With DFT-r2SCAN, we obtain for the (111) surface of keatite (silica) (remark: may be polar) a surface energy σ of 2.05 J m⁻². Experiment gives SiO2 (amorphous) a mean surface energy of 0.27 J/m² (surface enthalpy). Calculations on a (010)-oriented La₃Ni₂Si₃ surface in Cmcm, no. 63 (NM calculation) with DFT-r2SCAN yield a surface energy σ of 0.60 J m⁻². With r2SCAN+rVV10, we obtain for a (011̄2)-oriented CdIBr surface in R3m, no. 160 a surface energy σ of 0.25 J m⁻². With DFT-r2SCAN, we obtain for the (100) surface of PdSbTe in P213 a surface energy σ of 0.43 J m⁻². Calculations on a (100)-oriented Ca₅LaGeSbN₂ surface in Pmmm, no. 47 with DFT-r2SCAN yield a surface energy σ of 0.96 J m⁻². With DFT (LDA), we obtain for a (110)-oriented L12 scandium trialuminide surface a surface energy σ of 1.71 J m⁻². Calculations on a (101)-oriented La₂Ir₂Ga surface in C2/c, no. 15 with DFT-r2SCAN yield a surface energy σ of 1.04 J m⁻². Calculations on a (100)-oriented RhSbTe surface in P2₁3, no. 198 with r2SCAN+rVV10 yield a surface energy σ of 1.09 J m⁻². Calculations on a (311̄)-oriented Cu₂CdGeTe₂Se₂ surface in C2, no. 5 with DFT-r2SCAN (remark: may be polar) yield a surface energy σ of 0.42 J m⁻². Calculations on a (101̄2)-oriented GdCrTeO₆ surface in P3̄1c, no. 163 with r2SCAN+U yield a surface energy σ of 1.28 J m⁻². With DFT-r2SCAN, we obtain for a (201̄)-oriented ZnZr₆N₃ surface in P2₁/m, no. 11 a surface energy σ of 1.57 J m⁻². With r2SCAN+rVV10, we obtain for a (310)-oriented antiperovskite La₃PbC surface a surface energy σ of 1.05 J m⁻². Calculations on a (001)-oriented YCuSi₂ surface in Cmcm, no. 63 with DFT-r2SCAN yield a surface energy σ of 1.08 J m⁻². With DFT-r2SCAN, we obtain for the (116) surface of ErFe2Si2 in I4/mmm a surface energy σ of 1.87 J m⁻². With DFT-r2SCAN, we obtain for the (211) surface of Sr6Al7O16 in I-43d a surface energy σ of 1.14 J m⁻². Calculations on the (102) surface of LaNbN2 in P4/nmm with DFT-r2SCAN (remark: perhaps lowered by a distortion) yield a surface energy σ of 0.97 J m⁻².